{"compound": "Ni5MgAs", "space_group": "P4/mmm, No. 123", "method": "PBEsol", "energy of formation [eV per atom]": -0.2}
{"compound": "K3BiAs6Se12", "space_group": "P-3, No. 147", "method": "r2SCAN", "energy of formation [eV per atom]": -0.5}